Calculated properties

Ag7Al in No. 69, [010]–[100] shear strain: +1.5%; HSE06; calculated bandgap: 0.00 eV
Ni2AgCu2Al5 in No. 12, -2.4% biaxial strain parallel to (010); SevenNet-0 (machine-learned potential); cell volume per atom: 14.0 Å3/atom
Mg2NiAl in No. 194, uniaxial strain ε = -1.5% along [1-100]; EAM (force field); elastic strain energy: 0.422 meV/atom; stress along the uniaxial loading direction (positive for tension): -0.480 GPa
Ti2Co3Ge in No. 194; SevenNet-0 (machine-learned potential); cell volume per atom: 12.9 Å3/atom
Ta7Mo in I4/mmm; EAM (force field); cell volume per atom: 17.6 Å3/atom
Mn2Au10AlIn in I4/mmm, no spin; BEEF-vdW; calculated bandgap: 0.00 eV
MoRu4Al3 in No. 65, Cmmm ordering, 33% unlike pairs; PET-MAD-S 1.6 (machine-learned potential); energy relative to the I4/mmm ordering: 25.15 meV/atom
Ca5B3O9F in No. 8, [100]–[010] shear strain: +4.5%; PBEsol; median optical transition energy: 10.13 eV; elastic strain energy: 4.020 meV/atom; shear stress component: 2.263 GPa
MgMnNi2N in No. 123; MACE-MPA-0 (machine-learned potential); ΔHf: -0.23 eV atom⁻¹
SrLaGa8 in C2/m, +1% biaxial strain in the (001) plane; r2SCAN; longest Ga–neighbour distance in the first coordination sphere: 2.635 angstrom
Nb2Co7 in No. 12, at 5 GPa; PBEsol; near-Fermi-level density of states (DOS, window half-width ≈ 0.2 eV): 1.495 states/eV per atom; spin polarisation near the Fermi level: -41.03 %; largest single-site spin moment (m_max): 0.852 Bohr magnetons
ZrNbV2Ge2 in No. 99; HSE06; calculated bandgap: 0.00 eV